DFT results

1. bare W(110), reaction Al(iBu)3 → Al(iBu)2* + iBu* (Al(iBu)3 = triisobutylaluminium) at a full inhibitor layer of aniline (bound by aniline → C6H6N* + ½ H2; 2.7 per nm²), less one molecule per cell,, 1.48 nm² cell, gas at 10 Pa: transition-state theory on r2SCAN+rVV10 (remark: not checked against measurements; from a constrained structure, not a true saddle; the product can fall back, so it assumes a further step that takes 1 s; with estimated vibrations) log10 of the site-normalised net rate (s⁻¹) at 150 °C, parallel reactions not considered 1.9, log10 of the site-normalised net rate (s⁻¹) at 250 °C, parallel reactions not considered 1.3, log10 of the site-normalised net rate (s⁻¹) at 350 °C, parallel reactions not considered 0.0